With r²SCAN, we obtain for CaMg9Fe2 (space group P6/mmm) a net magnetization of 0.36 μ_B/atom. With GGA-PBE, we obtain for a neutral vacant O site (Va_O) (site 7 of 8) in ordered Zr₀.₂₅Ti₀.₇₅O₂ (space group Pm) (vs. pure elements, 24 atoms/cell) an energy of formation of 5.85 eV. Calculations on Ag6InSn (space group P4/mmm) with AM05 yield a density of states N(E) averaged over approximately EF ± 0.4 eV of 0.308 states/eV per atom. Calculations on a Ge-for-In substitution (Ge_In) (site 3 of 3) in PtHgIn (space group P3m1) (1 of 12 replaced) with r²SCAN yield a density of states N(E) averaged over approximately EF ± 0.4 eV of 0.346 states/eV per atom. Calculations on a thin (001)-oriented layer of SrH₂ (film thickness ~14 Å) with PBE+D3(BJ) yield an E_vac − E_CBM of 1.18 eV. With GGA-PBEsol, we obtain for BaAlSiH (space group P3m1) an average volume per atom of 20.4 Å³ per atom. Calculations on the (110) surface of L10 PtFe (space group P4/mmm) (7.6 Å film) with SevenNet-0 (machine-learned potential) yield a γ_surf of 1.50 J m⁻². With GGA-PBEsol, we obtain for an As-for-S substitution (As_S) (site 1 of 2) in InPS₄ (space group C2) (25% As doping, +0.75% biaxial strain in the (100) plane) a net magnetic moment of the simulation cell (spin only) of 0.942 μ_B and a max. atomic spin moment ms of 0.254 μ_B. Calculations on the (010) surface of PtNiGe2 (space group Pmc21) (18.2 Å film) with r2SCAN+rVV10 yield a theoretical band-gap energy of 0.00 eV. Calculations on a (110)-oriented surface of CuSn₄ (space group Ccce) (8.3 Å thick film) with MS2 yield a density of states N(E) averaged over approximately EF ± 0.2 eV of 0.390 states/eV per atom. With PET-MAD-S 1.6 (machine-learned potential), we obtain for TiNbN₂ (space group I4₁/amd) an average volume per atom of 10.2 Å³ per atom. With GGA-PBEsol, we obtain for the (001) surface of HfZrO4 (space group P-421m) (12.9 Å film) an E_vac − E_CBM of 2.13 eV.